Computed values

formula, space group, theory, net magnetization [μB/atom]
trigonal Cs27Ga11Te10, P3, DFT-r2SCAN, 0.00
orthorhombic Tl3LuInAlCl18, P21212, r2SCAN+rVV10, 0.00
tetragonal NaTh2O2Te2Cl, I4/mmm, r2SCAN+rVV10, 0.00
HgCrO4, C2/c, r2SCAN+U, 0.00